At the r²SCAN shifted to the HSE06 gap level, Al₅AgS₈ in #216 shows a long-wavelength limit of the optical refractive index n_∞ of 2.43, an electronic dielectric constant of 5.93, a refractive index at 589 nm of 2.55, an E_onset (direct absorption, α = 1/μm) of 2.60 eV, a computed E_onset − E_g of 0.21 eV and an E_onset (direct absorption, α = 10/μm) of 4.72 eV.

At the r²SCAN+U shifted to the HSE06 gap level, Mn₂CaO₄ in #88 shows a long-wavelength limit of the optical refractive index n_∞ of 2.04, an electronic dielectric constant of 4.14, a refractive index at 589 nm of 2.10, a long-wavelength refractive-index anisotropy of 0.138, a double refraction for 589 nm light of 0.153 and an Abbe value of 23. In experiments on Mn2CaO4 (marokite, Pbcm), the refractive index is 2.42 (at 589 nm, greatest principal value, approximate).